With r2SCAN meta-GGA, we obtain for CrAg in P4/nmm a highest magnetic moment on any atom of 3.08 μB, a volume magnetization μ_0M of 0.00 T and a Fermi-level spin polarization magnitude of 0.00 %.
Calculations on Ag7Zn7Fe3GaO3F27 in P3 with r2SCAN meta-GGA yield a highest magnetic moment on any atom of 3.71 μB, a volume magnetization μ_0M of 0.00 T and an energy gain of the FM state over the most stable alternative spin configuration of -294 meV per magnetic atom.
Calculations on Ba2CuNbO6 in I41/amd with r2SCAN meta-GGA yield a highest magnetic moment on any atom of 0.79 μB, a volume magnetization μ_0M of 0.00 T and an energy gain of the FM state over the most stable alternative spin configuration of -103 meV per magnetic atom.
Calculations on ThFe2B2 in Fddd with r2SCAN meta-GGA (remark: the magnetic order is undecided) yield a highest magnetic moment on any atom of 0.39 μB, a volume magnetization μ_0M of 0.00 T, a Fermi-level spin polarization magnitude of 0.00 % and an energy gain of the FM state over the most stable alternative spin configuration of -1 meV per magnetic atom.
With r2SCAN meta-GGA, we obtain for SnGeC in C2/m a highest magnetic moment on any atom of 0.16 μB, a volume magnetization μ_0M of 0.00 T, a Fermi-level spin polarization magnitude of 0.00 % and an energy gain of the FM state over the most stable alternative spin configuration of -8 meV per magnetic atom.
With r2SCAN meta-GGA, we obtain for Cu3GaO6 in R3 a highest magnetic moment on any atom of 0.97 μB, a volume magnetization μ_0M of 0.25 T and an energy gain of the FM state over the most stable alternative spin configuration of -78 meV per magnetic atom.
Calculations on AcRuO3 in Pm-3m with r2SCAN meta-GGA (remark: the magnetic order is undecided) yield a highest magnetic moment on any atom of 0.52 μB, a volume magnetization μ_0M of 0.00 T, a Fermi-level spin polarization magnitude of 0.00 % and an energy gain of the FM state over the most stable alternative spin configuration of -3 meV per magnetic atom.
Calculations on Co3RhSi2 in P-62m with r2SCAN meta-GGA yield a highest magnetic moment on any atom of 1.34 μB, a volume magnetization μ_0M of 0.52 T, a Fermi-level spin polarization magnitude of 36 % and an energy gain of the FM state over the most stable alternative spin configuration of 23 meV per magnetic atom.